Computed values

Calculations on an intermediate in the oxidative addition reaction RhCl(CO) + SiH2Cl2 → RhH(SiHCl2)Cl(CO) in the gas phase (triplet spin state, new bonds formed and old bonds not yet broken) with PBE0-D3(BJ)//ωB97X-D3(BJ) (remark: not checked against measurements) yield a 298 K enthalpy referenced to the isolated reactants of -49.6 kJ/mol.